Calculated properties

Nd2Sb (I4/mmm, #139) by r²SCAN+rVV10 (remark: 4f moments left out) => d ln M/d ln V 2.42, bulk modulus under hydrostatic loading 62.2 GPa
Ca4P (Pm-3m, #221) by r²SCAN+rVV10 => d ln M/d ln V -0.35, bulk modulus under hydrostatic loading 30.0 GPa